Relaxed structures from a DFT study of one N atom on free-standing monolayer h-BN with a four-atom hole (one B and its three neighbours)

They can include metastable forms, forms that only their symmetry keeps from distorting, and reference structures, such as a clean host or a free molecule. Many lattices were held, and may come from another functional. Learned potentials proposed many of the starting structures, and made any amorphous part.

A sheet (35 B and 34 N atoms, net moment 1 μB), relaxed in r2SCAN+rVV10:
69
Lattice="14.9898 0 0 -7.4949 12.9816 0 0 0 14" pbc="T T F"
B 4.992 0.001 6.749
B 7.49 0.008 6.735
B 9.989 0.001 6.748
N 4.987 1.44 6.75
N 7.49 1.455 6.735
B 6.238 2.178 6.749
B 8.743 2.177 6.749
N -1.251 12.263 6.741
N 1.242 12.263 6.74
N 2.454 1.321 6.838
N 12.527 1.321 6.837
N 9.994 1.44 6.75
B 3.712 2.109 6.797
B 11.268 2.109 6.797
N 3.737 3.578 6.824
N 6.242 3.627 6.77
N 8.738 3.627 6.771
N 11.244 3.578 6.824
B 4.987 4.337 6.803
B 9.993 4.337 6.804
B 7.49 4.363 6.779
N 5.005 5.801 6.818
N 7.49 5.822 6.801
N 9.976 5.801 6.82
B -3.76 6.511 6.834
B 3.751 6.511 6.833
B 6.252 6.563 6.813
B 8.728 6.563 6.814
N -1.255 7.922 6.831
N 1.245 7.922 6.83
N -3.767 7.962 6.825
N 3.757 7.962 6.824
N 6.267 8.041 6.821
N 8.713 8.041 6.822
B -0.005 8.645 6.813
B -5.013 8.721 6.82
B -2.501 8.651 6.814
B 2.491 8.652 6.812
B 5.004 8.721 6.819
B 7.49 8.854 6.822
N -2.489 10.092 6.784
N -0.005 10.091 6.778
N 2.48 10.092 6.782
N -5.008 10.169 6.811
N 4.999 10.169 6.811
N 7.49 10.417 6.826
B -3.723 10.817 6.784
B -1.246 10.819 6.765
B 1.237 10.819 6.764
B 3.713 10.817 6.783
B -6.147 11.088 6.822
B 6.137 11.088 6.822
N -3.745 12.25 6.765
N 3.736 12.25 6.765
B -5.072 12.813 6.814
B 5.063 12.813 6.813
N -1.264 3.58 6.924
N 1.255 3.582 6.928
B -0.004 4.297 6.922
B 2.498 4.314 6.87
B 12.482 4.314 6.868
N -0.005 5.747 6.881
N -2.513 5.766 6.855
N 2.503 5.767 6.855
B -1.255 6.476 6.858
B 1.245 6.476 6.858
B 1.26 2.113 6.986
B 13.721 2.112 6.982
N -0.005 1.565 7.265

A sheet (35 B and 34 N atoms, net moment 3 μB), relaxed in r2SCAN+rVV10:
69
Lattice="14.9898 0 0 -7.4949 12.9816 0 0 0 14" pbc="T T F"
B 7.494 0 5.924
N 2.26 1.306 5.912
N 12.727 1.306 5.912
N 4.922 1.429 5.915
N 7.494 1.444 5.916
N 10.065 1.428 5.914
B -1.002 2.122 5.915
B 0.999 2.123 5.915
B 3.608 2.084 5.914
B 11.379 2.084 5.913
B 6.21 2.152 5.914
B 8.777 2.152 5.913
N 11.29 3.55 5.914
N -1.219 3.569 5.922
N 1.217 3.569 5.922
N 3.698 3.55 5.914
N 6.231 3.598 5.911
N 8.756 3.598 5.911
B -2.472 4.295 5.921
B -0.001 4.335 5.926
B 2.469 4.295 5.921
B 4.968 4.304 5.914
B 7.494 4.327 5.911
B 10.019 4.303 5.913
N -2.497 5.753 5.927
N -0.002 5.77 5.932
N 2.494 5.753 5.927
N 4.996 5.769 5.916
N 7.494 5.785 5.911
N 9.991 5.769 5.916
B -3.749 6.491 5.923
B -1.254 6.487 5.933
B 1.251 6.487 5.933
B 3.746 6.491 5.923
B 6.251 6.526 5.914
B 8.736 6.526 5.913
N -3.762 7.944 5.927
N -1.254 7.931 5.937
N 1.251 7.931 5.937
N 3.759 7.944 5.927
N 6.269 8.003 5.915
N 8.718 8.003 5.914
B -5.013 8.695 5.922
B -2.505 8.653 5.934
B -0.002 8.654 5.938
B 2.502 8.654 5.933
B 5.009 8.695 5.922
B 7.493 8.814 5.914
N -5.014 10.142 5.923
N -2.499 10.097 5.934
N -0.002 10.101 5.937
N 2.496 10.096 5.933
N 5.011 10.142 5.922
N 7.493 10.37 5.912
B -3.743 10.814 5.927
B -1.253 10.823 5.934
B 1.249 10.823 5.933
B 3.74 10.814 5.927
B -6.158 11.054 5.915
B 6.155 11.054 5.915
N -3.796 12.252 5.923
N -1.266 12.267 5.928
N 1.263 12.267 5.927
N 3.793 12.252 5.922
B -5.158 12.787 5.916
B 5.155 12.786 5.915
B -2.542 12.974 5.922
B 2.539 12.974 5.922
N 0.01 0 8.089
